First-principles data

triclinic GaAlCs<sub>2</sub>C<sub>4</sub>O<sub>12</sub> (P-1, #2) by TPSS (remark: doubtful: it includes the strain energy of another functional's geometry) => energy of mixing from CsAlC2O6 and CsGaC2O6 in the R-3 structure 0.790 meV/atom